| Crystal | Space group | Case | Theory | Remark | net spin moment [μ_B/atom] |
|---|---|---|---|---|---|
| BaSr₃V₄O₁₂ | P4/mmm, No. 123 | - | PBE+U | - | 0.00 |
| Sb2RuCoO6 | P4mm | at 1 GPa | LDA | doubtful: it relaxed to a cell whose proportions differ from the given one's by over 8% | 0.00 |